1. grain-boundary diffusion of Mg along the (11$\bar{2}$2)[1$\bar{1}$00] symmetric tilt boundary of hcp Ru: DFT (r2SCAN) (remark: this method missed its lab check) migration energy of the Mg–vacancy pair on Ru sites along [1$\bar{1}$00] 2.23 eV, migration energy of the Mg–vacancy pair on Ru sites along [11$\bar{2}$$\bar{3}$] 1.70 eV